Computed values

Task: estimate the r²SCAN result for tetragonal Ir3Nd5 (P4/ncc).
Answer: nearest neighbours (Nd–Ir) 2.93 Å

Q: What does r²SCAN+rVV10 give for rhombohedral Ag2TlLiBr6 (R3)?
A: The nearest neighbours (Li–Br) is 2.64 Å, the nearest neighbours (Ag–Br) is 2.73 Å and the nearest neighbours (Tl–Br) is 2.75 Å.

Task: estimate the r²SCAN result for tetragonal InRhTi (P4/mmm).
Answer: nearest neighbours (Ti–Rh) 2.61 Å, nearest neighbours (Rh–In) 2.85 Å and nearest neighbours (In–In) 3.00 Å

Task: estimate the r²SCAN result for TiVMn2 (Fm-3m).
Answer: nearest neighbours (Ti–Mn) 2.57 Å and nearest neighbours (V–Mn) 2.57 Å

Task: estimate the r²SCAN result for monoclinic Sc4SbPTe2 (P2/m).
Answer: nearest neighbours (Sc–P) 2.65 Å, nearest neighbours (Sc–Sb) 2.84 Å and nearest neighbours (Sc–Te) 2.92 Å

Task: estimate the r²SCAN result for YbNi4Cd (F-43m).
Answer: nearest neighbours (Ni–Ni) 2.44 Å, nearest neighbours (Ni–Cd) 2.87 Å and nearest neighbours (Yb–Ni) 2.88 Å

Task: estimate the r²SCAN+rVV10 result for monoclinic MnY3Te (P21/m).
Answer: nearest neighbours (Mn–Mn) 2.45 Å, nearest neighbours (Y–Mn) 3.01 Å and nearest neighbours (Y–Te) 3.15 Å

Task: estimate the r²SCAN result for monoclinic MgH2S2O8 (P21/c).
Answer: nearest neighbours (H–O) 0.99 Å, nearest neighbours (S–O) 1.45 Å and nearest neighbours (Mg–O) 2.05 Å

Q: What does r²SCAN give for orthorhombic Sn2Nb (Fddd)?
A: The nearest neighbours (Nb–Nb) is 2.85 Å and the nearest neighbours (Nb–Sn) is 2.87 Å.

Task: estimate the r²SCAN result for trigonal Ru2MgRbO8 (P-3).
Answer: nearest neighbours (Ru–O) 1.73 Å, nearest neighbours (Mg–O) 2.06 Å and nearest neighbours (Rb–O) 3.12 Å

Task: estimate the r²SCAN+U result for monoclinic Rb2Co(SO4)2·6H2O (P21/c).
Answer: nearest neighbours (H–O) 0.98 Å, nearest neighbours (S–O) 1.48 Å, nearest neighbours (Co–O) 2.06 Å and nearest neighbours (Rb–O) 2.86 Å

Q: What does r²SCAN+rVV10 give for triclinic Np3HgTl3S8 (P-1)?
A: The nearest neighbours (Hg–S) is 2.47 Å, the nearest neighbours (Np–S) is 2.65 Å and the nearest neighbours (Tl–S) is 3.16 Å.

Task: estimate the r²SCAN result for YAgGa (P-62m).
Answer: nearest neighbours (Ag–Ga) 2.74 Å and nearest neighbours (Y–Ga) 3.01 Å

Task: estimate the r²SCAN result for tetragonal Mn2NpGe2 (I4/mmm).
Answer: nearest neighbours (Ge–Ge) 2.48 Å, nearest neighbours (Mn–Ge) 2.53 Å and nearest neighbours (Np–Ge) 3.17 Å

Task: estimate the r²SCAN result for CoMn2Te4 (C2/m).
Answer: nearest neighbours (Co–Te) 2.69 Å and nearest neighbours (Mn–Te) 2.75 Å

Q: What does r²SCAN+rVV10 give for monoclinic PbCa5Cl12 (C2/m)?
A: The nearest neighbours (Ca–Cl) is 2.74 Å and the nearest neighbours (Pb–Cl) is 2.89 Å.

Q: What does r²SCAN give for Yb2FeC4 (Ibam)?
A: The nearest neighbours (C–C) is 1.33 Å, the nearest neighbours (Fe–C) is 2.01 Å and the nearest neighbours (Yb–C) is 2.38 Å.

Q: What does r²SCAN give for Nb2W3Mo6 (C2/m)?
A: The nearest neighbours (Mo–Mo) is 2.70 Å, the nearest neighbours (W–Mo) is 2.72 Å, the nearest neighbours (Nb–Nb) is 2.76 Å and the nearest neighbours (W–W) is 2.76 Å.

Q: What does r²SCAN give for complex perovskite Nb2MgCa3O9?
A: The nearest neighbours (Nb–O) is 1.91 Å, the nearest neighbours (Mg–O) is 2.07 Å and the nearest neighbours (Ca–O) is 2.33 Å.

Q: What does r²SCAN give for tetragonal RhFeSc2 (P4/mmm)?
A: The nearest neighbours (Sc–Rh) is 2.77 Å and the nearest neighbours (Sc–Fe) is 2.81 Å.

Task: estimate the r²SCAN result for orthorhombic BiGaPd2 (Pmmn).
Answer: nearest neighbours (Pd–Ga) 2.52 Å and nearest neighbours (Pd–Bi) 2.88 Å

Task: estimate the r²SCAN+U result for rhombohedral Co2Fe3TiP6O24 (R3).
Answer: nearest neighbours (P–O) 1.51 Å, nearest neighbours (Ti–O) 1.87 Å, nearest neighbours (Fe–O) 1.91 Å and nearest neighbours (Co–O) 2.07 Å

Task: estimate the r²SCAN result for monoclinic Cr5TiP3 (P21/m).
Answer: nearest neighbours (Cr–P) 2.25 Å and nearest neighbours (Ti–P) 2.69 Å

Task: estimate the r²SCAN+rVV10 result for TaNi2Te2Se (P21/m).
Answer: nearest neighbours (Ni–Se) 2.36 Å, nearest neighbours (Ni–Ni) 2.49 Å, nearest neighbours (Ta–Se) 2.49 Å and nearest neighbours (Ni–Te) 2.52 Å

Q: What does r²SCAN+rVV10 give for monoclinic AuY6Te3Se2 (C2/m)?
A: The nearest neighbours (Y–Au) is 2.83 Å, the nearest neighbours (Y–Se) is 2.92 Å and the nearest neighbours (Y–Te) is 3.08 Å.

Task: estimate the r²SCAN result for La2Ni4SnAs3 (P-4m2).
Answer: nearest neighbours (Ni–As) 2.38 Å, nearest neighbours (Ni–Sn) 2.51 Å and nearest neighbours (La–Ni) 3.13 Å

Task: estimate the r²SCAN result for orthorhombic In2Cu5Sr (Immm).
Answer: nearest neighbours (Cu–Cu) 2.37 Å, nearest neighbours (Cu–In) 2.67 Å and nearest neighbours (Sr–Cu) 3.19 Å

Q: What does r²SCAN give for orthorhombic Pt6Rh5Cr (Immm)?
A: The nearest neighbours (Rh–Pt) is 2.70 Å, the nearest neighbours (Rh–Rh) is 2.71 Å and the nearest neighbours (Cr–Pt) is 2.72 Å.

Task: estimate the r²SCAN result for monoclinic Mg2B2O5 (P21/c).
Answer: nearest neighbours (B–O) 1.34 Å and nearest neighbours (Mg–O) 2.00 Å

Q: What does r²SCAN give for triclinic FrCuS2O8 (P-1)?
A: The nearest neighbours (S–O) is 1.45 Å, the nearest neighbours (Cu–O) is 1.84 Å and the nearest neighbours (Fr–O) is 3.21 Å.

Task: estimate the r²SCAN result for monoclinic Zn5Pd3Y2 (C2/c).
Answer: nearest neighbours (Pd–Zn) 2.52 Å and nearest neighbours (Y–Pd) 2.87 Å

Q: What does r²SCAN give for orthorhombic Al2Au3Ca (Pnma)?
A: The nearest neighbours (Au–Al) is 2.52 Å and the nearest neighbours (Ca–Au) is 3.12 Å.